When the initial uptake of tricarbonyl(cycloheptatriene)molybdenum after the inhibitor acetylacetone (enol) (100 Pa; a full layer wherever it stays) on bare W(110) versus amorphous Si3N4 with 4.3 NH2 and 4.3 NH per nm² (precursor at 10 Pa) is calculated with transition-state theory on rev-vdW-DF2//r²SCAN+rVV10 (no better than guessing on published processes) (remark: this method missed its lab check on sticking probabilities; first steps on ideal surfaces, not a film's selectivity; one patch of a glass that a learned potential made; the slab has a lower form; this approach missed its lab check on selectivity; uptake on W(110) is rough), the base-10 logarithm of the uptake rate on W(110) relative to Si3N4 at 150 °C is -10.8, the base-10 logarithm of the uptake rate on W(110) relative to Si3N4 at 250 °C is -9.3 and the base-10 logarithm of the uptake rate on W(110) relative to Si3N4 at 350 °C is -8.3.